DFT results

compound & system & method & remark & binding constant expressed as log10 K at 25 °C \\
\hline
the aqueous equilibrium [Ru(H2O)6]²⁺ + C6H4N3⁻ ⇌ [Ru(C6H4N3)(H2O)5]⁺ + H2O & ligand, in any protonation state: benzotriazole & PBE0-D3(BJ)/SMD//B3LYP-D4 with 12 explicit outer waters & the same calculation in ωB97M-V/SMD missed its lab check; the method's mean absolute error on like measurements is 2.2 log units; a structure keeps a stray imaginary mode & 15.1 \\